Relaxed structures from a DFT study of SiH3N(CH3)2 adsorbed on Ni/Si-terminated NiSi(010) (axes b < a < c)

They can include metastable forms and reference structures, such as a clean host or a free molecule. Learned potentials proposed many of the starting structures, and made any amorphous part.

A slab (C2H9NNi40Si41), relaxed in rev-vdW-DF2 with the first 32 atoms held:
93
Lattice="11.2008 0 0 -5.6004 10.3126 0 0 0 22.5" pbc="T T F"
Ni 1.742 0.04 6
Ni 7.342 0.04 6
Si -0.473 0.931 6
Si 5.128 0.931 6
Ni 1.058 2.618 6
Ni 6.659 2.618 6
Si 3.273 3.509 6
Si 8.873 3.509 6
Ni 1.742 5.196 6
Ni 7.343 5.196 6
Si -0.473 6.087 6
Si 5.128 6.087 6
Ni 1.058 7.774 6
Ni 6.659 7.774 6
Si -2.328 8.666 6
Si 3.273 8.666 6
Si 2.328 1.647 7.682
Si 7.928 1.647 7.682
Ni -1.058 2.538 7.682
Ni 4.542 2.538 7.682
Si 0.473 4.225 7.682
Si 6.073 4.225 7.682
Ni -1.742 5.117 7.682
Ni 3.858 5.117 7.682
Si -3.273 6.803 7.682
Si 2.328 6.803 7.682
Ni -1.058 7.695 7.682
Ni 4.542 7.695 7.682
Si 0.473 9.382 7.682
Si 6.073 9.382 7.682
Ni -1.742 10.273 7.682
Ni 3.858 10.273 7.682
Si 5.173 0.937 9.315
Ni 6.673 2.634 9.341
Si 3.267 3.528 9.33
Ni 1.739 5.207 9.34
Si 5.153 6.088 9.333
Ni 6.654 7.787 9.348
Si -2.351 8.647 9.341
Ni 1.719 0.04 9.388
Ni 7.355 0.062 9.365
Si -0.494 0.944 9.373
Ni 1.044 2.628 9.36
Si 8.882 3.501 9.367
Ni 7.362 5.196 9.369
Si -0.474 6.095 9.357
Ni 1.056 7.798 9.376
Si 3.265 8.695 9.352
Ni -1.729 10.263 10.923
Si 2.4 1.671 10.971
Ni 4.565 2.543 10.961
Si 0.449 4.222 11.024
Ni 3.899 5.127 11.003
Si -3.258 6.797 11.034
Si 2.326 6.758 11.017
Ni -1.075 7.692 11.042
Ni 4.524 7.69 10.994
Si 7.883 1.659 11.092
Ni -1.095 2.535 11.089
Si 6.091 4.208 11.051
Ni -1.721 5.114 11.057
Si 0.47 9.417 11.079
Si 6.034 9.369 11.06
Ni 3.862 10.305 11.104
Ni 1.787 0.099 12.486
Ni 1.157 2.667 12.498
Ni 1.032 7.78 12.546
Si 3.104 8.629 12.531
Si 3.279 3.495 12.65
Ni 1.756 5.196 12.562
Ni 7.323 5.238 12.579
Ni 6.676 7.808 12.569
Si 5.064 0.883 12.655
Si -0.344 0.976 12.704
Ni 6.517 2.639 12.73
Si 8.786 3.514 12.733
Si -0.385 6.037 12.699
Si 5.195 6.087 12.666
Si -2.389 8.663 12.675
Ni 7.294 0.103 12.768
Si 8.243 1.802 14.295
H 6.56 2.599 14.303
H 7.664 0.263 14.352
N 10.144 1.07 14.471
H -0.321 3.059 14.725
H 4.022 9.328 14.727
C -0.271 2.083 15.232
C 4.602 10.113 15.234
H 0.782 1.77 15.308
H 5.645 9.769 15.326
H 8.156 2.118 15.757
H -0.698 2.188 16.242
H 4.176 10.27 16.238

A slab (C2H9NNi40Si41), relaxed in rev-vdW-DF2 with the first 32 atoms held:
93
Lattice="11.2008 0 0 -5.6004 10.3126 0 0 0 22.5" pbc="T T F"
Ni 1.742 0.04 6
Ni 7.342 0.04 6
Si -0.473 0.931 6
Si 5.128 0.931 6
Ni 1.058 2.618 6
Ni 6.659 2.618 6
Si 3.273 3.509 6
Si 8.873 3.509 6
Ni 1.742 5.196 6
Ni 7.343 5.196 6
Si -0.473 6.087 6
Si 5.128 6.087 6
Ni 1.058 7.774 6
Ni 6.659 7.774 6
Si -2.328 8.666 6
Si 3.273 8.666 6
Si 2.328 1.647 7.682
Si 7.928 1.647 7.682
Ni -1.058 2.538 7.682
Ni 4.542 2.538 7.682
Si 0.473 4.225 7.682
Si 6.073 4.225 7.682
Ni -1.742 5.117 7.682
Ni 3.858 5.117 7.682
Si -3.273 6.803 7.682
Si 2.328 6.803 7.682
Ni -1.058 7.695 7.682
Ni 4.542 7.695 7.682
Si 0.473 9.382 7.682
Si 6.073 9.382 7.682
Ni -1.742 10.273 7.682
Ni 3.858 10.273 7.682
Ni 7.346 0.048 9.34
Si -0.451 0.964 9.339
Si 8.863 3.501 9.344
Ni 7.33 5.2 9.347
Si -0.433 6.084 9.324
Ni 6.633 7.779 9.339
Si 3.255 8.65 9.337
Si -2.365 8.695 9.319
Ni 1.739 0.074 9.382
Si 5.131 0.954 9.354
Ni 1.082 2.648 9.378
Ni 6.656 2.632 9.369
Si 3.299 3.524 9.38
Ni 1.766 5.196 9.355
Si 5.11 6.07 9.375
Ni 1.067 7.78 9.361
Ni -1.747 5.131 10.934
Ni -1.077 7.724 10.926
Si 7.96 1.642 11.026
Ni -1.052 2.539 11.044
Si 0.442 4.25 11.048
Si -3.261 6.823 11.001
Ni 4.508 7.677 11.036
Si 6.045 9.341 11.012
Si 0.479 9.374 11.021
Ni -1.721 10.302 11.028
Ni 3.861 10.257 10.955
Si 2.317 1.685 11.11
Ni 4.537 2.56 11.1
Si 6.113 4.223 11.071
Si 2.293 6.738 11.083
Ni 3.883 5.12 11.156
Ni 1.726 0.042 12.524
Ni 7.388 0.058 12.566
Si -0.422 0.834 12.618
Si 5.292 0.898 12.607
Ni 6.716 2.651 12.582
Ni 7.429 5.26 12.585
Si 5.308 6.124 12.648
Ni 1.004 7.787 12.563
Ni 6.726 7.838 12.585
Si 3.196 3.51 12.678
Si 8.834 3.493 12.674
Si -0.609 6.15 12.652
Si -2.335 8.649 12.658
Si 3.179 8.62 12.656
Ni 0.974 2.679 12.752
Ni 1.563 5.219 12.786
H 2.015 5.597 14.264
H 0.769 2.515 14.376
Si 1.509 3.974 14.613
H 2.793 1.281 14.696
N 3.287 3.358 14.671
H 4.098 5.294 15.03
H 5.272 3.947 15.147
H 4.478 1.668 15.171
C 3.429 1.992 15.243
C 4.239 4.259 15.37
H 1.079 4.223 16.024
H 3.129 2.009 16.304
H 4.064 4.205 16.456

A slab (C2H9NNi40Si41), relaxed in rev-vdW-DF2 with the first 32 atoms held:
93
Lattice="11.2008 0 0 -5.6004 10.3126 0 0 0 22.5" pbc="T T F"
Ni 1.742 0.04 6
Ni 7.342 0.04 6
Si -0.473 0.931 6
Si 5.128 0.931 6
Ni 1.058 2.618 6
Ni 6.659 2.618 6
Si 3.273 3.509 6
Si 8.873 3.509 6
Ni 1.742 5.196 6
Ni 7.343 5.196 6
Si -0.473 6.087 6
Si 5.128 6.087 6
Ni 1.058 7.774 6
Ni 6.659 7.774 6
Si -2.328 8.666 6
Si 3.273 8.666 6
Si 2.328 1.647 7.682
Si 7.928 1.647 7.682
Ni -1.058 2.538 7.682
Ni 4.542 2.538 7.682
Si 0.473 4.225 7.682
Si 6.073 4.225 7.682
Ni -1.742 5.117 7.682
Ni 3.858 5.117 7.682
Si -3.273 6.803 7.682
Si 2.328 6.803 7.682
Ni -1.058 7.695 7.682
Ni 4.542 7.695 7.682
Si 0.473 9.382 7.682
Si 6.073 9.382 7.682
Ni -1.742 10.273 7.682
Ni 3.858 10.273 7.682
Si -0.456 0.974 9.319
Si 3.254 3.477 9.338
Ni 7.379 5.197 9.346
Si 5.209 6.071 9.303
Si 3.204 8.7 9.283
Ni 1.78 0.052 9.359
Ni 7.314 0.074 9.357
Si 5.104 0.925 9.377
Ni 1.062 2.632 9.358
Ni 6.654 2.635 9.365
Si 8.881 3.506 9.364
Ni 1.715 5.19 9.388
Si -0.494 6.097 9.359
Ni 1.018 7.788 9.377
Ni 6.702 7.792 9.384
Si -2.291 8.669 9.387
Ni 4.534 7.727 10.816
Ni 9.459 0.009 10.933
Ni 3.897 5.082 10.887
Si 2.433 6.823 10.95
Si 6.013 9.456 10.95
Si 7.922 1.685 11.044
Ni 4.543 2.518 11.037
Si 2.358 1.618 11.051
Ni -1.097 2.546 11.07
Si 0.477 4.164 11.09
Si 6.085 4.239 11.066
Ni -1.726 5.1 11.056
Si -3.287 6.74 11.092
Ni -1.094 7.696 11.146
Si 0.474 9.381 11.065
Ni -1.698 10.245 11.156
Ni 6.46 7.828 12.406
Ni 1.923 5.224 12.473
Si -0.14 6.12 12.492
Ni 1.27 7.859 12.528
Ni 1.679 0.042 12.562
Ni 7.423 0.066 12.557
Ni 1.079 2.59 12.596
Ni 6.663 2.679 12.6
Si 5.017 6.097 12.59
Si -0.453 0.863 12.698
Si 5.282 0.92 12.712
Si 3.235 3.413 12.701
Si -2.572 8.548 12.724
Si 3.418 8.683 12.651
Si 8.803 3.446 12.817
Ni 7.273 5.25 12.789
H -0.752 5.79 13.972
Si -2.384 5.788 14.286
H 7.132 5.517 14.357
N -2.286 7.719 14.507
H -0.161 7.976 14.532
H 6.821 7.782 14.949
C -1.031 8.158 15.184
C -3.431 8.119 15.389
H -1.086 9.237 15.39
H -3.46 9.216 15.476
H -2.119 5.365 15.7
H -0.899 7.609 16.129
H -3.299 7.67 16.386

A slab (C2H9NNi40Si41), relaxed in rev-vdW-DF2 with the first 32 atoms held:
93
Lattice="11.2008 0 0 -5.6004 10.3126 0 0 0 22.5" pbc="T T F"
Ni 1.742 0.04 6
Ni 7.342 0.04 6
Si -0.473 0.931 6
Si 5.128 0.931 6
Ni 1.058 2.618 6
Ni 6.659 2.618 6
Si 3.273 3.509 6
Si 8.873 3.509 6
Ni 1.742 5.196 6
Ni 7.343 5.196 6
Si -0.473 6.087 6
Si 5.128 6.087 6
Ni 1.058 7.774 6
Ni 6.659 7.774 6
Si -2.328 8.666 6
Si 3.273 8.666 6
Si 2.328 1.647 7.682
Si 7.928 1.647 7.682
Ni -1.058 2.538 7.682
Ni 4.542 2.538 7.682
Si 0.473 4.225 7.682
Si 6.073 4.225 7.682
Ni -1.742 5.117 7.682
Ni 3.858 5.117 7.682
Si -3.273 6.803 7.682
Si 2.328 6.803 7.682
Ni -1.058 7.695 7.682
Ni 4.542 7.695 7.682
Si 0.473 9.382 7.682
Si 6.073 9.382 7.682
Ni -1.742 10.273 7.682
Ni 3.858 10.273 7.682
Ni 7.368 0.043 9.348
Si 5.174 0.953 9.312
Si 3.28 3.526 9.338
Ni 1.749 5.197 9.336
Si -0.439 6.105 9.327
Si 5.137 6.091 9.35
Si -2.365 8.66 9.325
Ni 1.713 0.052 9.386
Si -0.497 0.943 9.377
Ni 1.042 2.628 9.368
Ni 6.674 2.638 9.362
Si 8.887 3.486 9.375
Ni 7.354 5.195 9.352
Ni 1.08 7.806 9.405
Ni 6.64 7.786 9.359
Si 3.29 8.677 9.358
Ni -1.738 10.29 10.895
Si 7.899 1.587 11.04
Si 2.39 1.701 10.986
Ni 4.563 2.561 11.005
Si 0.444 4.21 11.031
Ni -1.725 5.131 10.964
Ni 3.9 5.116 11.031
Si 2.318 6.723 11.038
Si -3.243 6.809 11.008
Ni -1.074 7.712 10.983
Si 6.093 4.231 11.062
Ni 4.516 7.693 11.062
Si 6.056 9.366 11.071
Si 0.437 9.467 11.061
Ni 3.885 10.274 11.126
Ni -1.108 2.503 11.157
Ni 1.834 0.104 12.481
Ni 1.129 2.668 12.547
Ni 0.977 7.8 12.486
Si 3.042 8.633 12.535
Ni 6.641 2.584 12.612
Si 8.754 3.585 12.607
Ni 1.712 5.194 12.587
Ni 7.353 5.278 12.588
Ni 6.709 7.804 12.561
Si -2.36 8.652 12.645
Si -0.294 0.933 12.728
Si 4.995 0.912 12.681
Si 3.247 3.497 12.713
Si -0.438 6.042 12.667
Si 5.223 6.079 12.683
Ni 7.237 0.124 12.857
H 7.395 1.526 13.658
H 3.77 8.607 14.119
Si 3.009 10.009 14.532
N 10.244 0.613 14.603
H 5.863 9.178 14.822
H 9.239 2.479 14.919
H -0.205 2.504 15.242
C 10.076 1.905 15.339
C 5.671 10.126 15.344
H 1.012 0.383 15.386
H 2.798 9.66 15.981
H 9.881 1.697 16.404
H 5.31 9.924 16.364

A slab (C2H9NNi40Si41), relaxed in rev-vdW-DF2 with the first 32 atoms held:
93
Lattice="11.2008 0 0 -5.6004 10.3126 0 0 0 22.5" pbc="T T F"
Ni 1.742 0.04 6
Ni 7.342 0.04 6
Si -0.473 0.931 6
Si 5.128 0.931 6
Ni 1.058 2.618 6
Ni 6.659 2.618 6
Si 3.273 3.509 6
Si 8.873 3.509 6
Ni 1.742 5.196 6
Ni 7.343 5.196 6
Si -0.473 6.087 6
Si 5.128 6.087 6
Ni 1.058 7.774 6
Ni 6.659 7.774 6
Si -2.328 8.666 6
Si 3.273 8.666 6
Si 2.328 1.647 7.682
Si 7.928 1.647 7.682
Ni -1.058 2.538 7.682
Ni 4.542 2.538 7.682
Si 0.473 4.225 7.682
Si 6.073 4.225 7.682
Ni -1.742 5.117 7.682
Ni 3.858 5.117 7.682
Si -3.273 6.803 7.682
Si 2.328 6.803 7.682
Ni -1.058 7.695 7.682
Ni 4.542 7.695 7.682
Si 0.473 9.382 7.682
Si 6.073 9.382 7.682
Ni -1.742 10.273 7.682
Ni 3.858 10.273 7.682
Ni 1.768 0.041 9.341
Ni 7.336 0.052 9.336
Si -0.434 0.929 9.315
Si 5.135 0.949 9.338
Ni 1.057 2.635 9.346
Si 3.255 3.511 9.345
Si 8.863 3.538 9.344
Si 5.176 6.083 9.33
Si 3.247 8.683 9.314
Ni 6.657 2.645 9.36
Ni 1.713 5.207 9.401
Ni 7.361 5.214 9.353
Si -0.516 6.102 9.392
Ni 1.037 7.779 9.374
Ni 6.686 7.781 9.377
Si -2.312 8.643 9.381
Ni 4.565 7.731 10.931
Si 2.331 1.641 11.029
Si 7.928 1.616 10.996
Ni -1.075 2.526 10.957
Ni 4.524 2.539 11.026
Si 0.421 4.211 11.049
Ni 3.896 5.113 10.978
Si 2.416 6.841 10.984
Si 0.445 9.382 11.029
Si 6.077 9.421 11.02
Ni -1.735 10.289 11.006
Ni 3.891 10.288 10.974
Si 6.085 4.236 11.068
Ni -1.754 5.104 11.14
Si -3.302 6.744 11.122
Ni -1.101 7.687 11.148
Ni 6.651 2.601 12.542
Ni 1.788 5.259 12.453
Ni 1.161 7.833 12.518
Ni 1.681 0.122 12.605
Ni 7.361 0.052 12.55
Ni 1.044 2.646 12.555
Si 3.179 3.491 12.645
Si 5.154 6.112 12.608
Ni 6.602 7.837 12.566
Si -2.471 8.733 12.649
Si -0.476 0.935 12.694
Si 5.2 0.876 12.672
Si 8.791 3.342 12.654
Si -0.33 6.124 12.709
Si 3.295 8.671 12.667
Ni 7.343 5.151 12.835
H 6.739 4.887 14.202
N -0.919 5.948 14.572
H -0.466 3.859 14.708
Si -2.813 5.629 14.756
H -1.073 8.049 14.941
H 0.908 4.952 15.045
C -0.175 4.803 15.189
H 0.564 7.359 15.172
C -0.516 7.181 15.316
H -3.216 6.903 15.432
H 8.477 4.599 15.841
H -0.413 4.75 16.261
H -0.728 7.047 16.388
